With EAM (force field), we obtain for Pt3Co3Ni4 [P3m1] an elastic modulus C44 of 60.66 GPa, a polycrystalline Poisson's ratio ν (Hill average) of 0.357, a polycrystalline P-wave velocity of 4.408 km s⁻¹, a transverse acoustic velocity vT in polycrystalline form of 2.077 km s⁻¹ and a Debye temperature from elastic constants of 302.6 K.

Calculations on elpasolite Cs2NaInBr6 with DFT (PBEsol) yield a lattice parameter a of 11.08 angstrom, a calculated density of 4.314 g/cc and an average nearest-neighbor distance ⟨dNN⟩ of 2.939 angstrom.

With DFT (PBEsol), we obtain for Sc2MnCuSi4 [Amm2] (-1.2% biaxial strain in the (001) plane) a density of states within about 0.2 eV of the Fermi energy of 0.520 states/eV per atom, a strain-induced change in total energy of 4.586 meV atom⁻¹ and a mean biaxial stress (tension positive) of -4.180 GPa.

With DFT (r2SCAN), we obtain for CV2 [P-3m1] ((11-20) in-plane biaxial strain of -2%) a Fermi-surface average of vF of 2.391 10⁵ m/s, a strain-induced change in total energy of 14.43 meV atom⁻¹ and a mean biaxial stress (tension positive) of -11.14 GPa.

Calculations on RbK5P2 [P3m1] with PET-OMat-S (machine-learned potential) yield a bulk modulus B of 13 GPa.

Calculations on Nb6AgPd3 [Amm2] with DFT (LDA) (remark: doubtful: it includes the strain energy of another functional's geometry) yield an E_f of -0.15 eV per atom.

Calculations on RuGe3O8 [Immm] with DFT (r2SCAN) yield a net magnetization of 0.17 μ_B/atom.

Experimentally, GaP (phase not stated) at ambient pressure has a hole mass of 0.6 m_e (4 K). Calculations on wurtzite GaP [P63mc] (external pressure of 4 GPa) with SCAN+rVV10 yield a hole effective mass mh* harmonically averaged over directions of 0.291 m0.

With DFT (LDA), we obtain for Sc2Au2Zn3 [C2/m] (remark: doubtful: it includes the strain energy of another functional's geometry) an E_f of -0.53 eV per atom.

With rVV10, we obtain for n-butane (C4H10) ((001) in-plane biaxial strain of -1.2%) a strain-induced change in total energy of 0.387 meV atom⁻¹ and a mean biaxial stress (tension positive) of -0.319 GPa.

Calculations on Ni5PdIn2 [I4/mmm] with DFT (r2SCAN) yield an E_f of -0.08 eV per atom.

With HSE06+D3, we obtain for Si2H2Cl4 [P21/c] (external pressure of 4 GPa) a calculated direct gap Eg,dir of 5.752 eV.